Simulation summary

Compound	System	Theory	Remark	(0/-1) charge transition level above the VBM of amorphous La2O3 [eV]
F-decorated O vacancy near the interface of amorphous La2O3 on amorphous SiO2	depth in a-La2O3 = 1.8 Å, relative to interface 1	DFT-HSE06	one site in one model; a metastable level; the glass itself may hold the carrier; a lower electronic state wasn't relaxed; this method missed its lab check	4.33